Formula	Case	Method	Remark	ΔE$_{diss}$(0 K) [eV]
gas-phase dissociation Ga(acac)2 → Ga(acac) + acac	acac: acetylacetonato	r²SCAN-D4//ωB97X-D3(BJ)	not checked against measurements	2.19
loss of SH from HfH$_{3}$(SH) to give HfH$_{3}$ in the gas phase	-	PBE0-D3(BJ)//ωB97X-D3(BJ)	not checked against measurements	4.28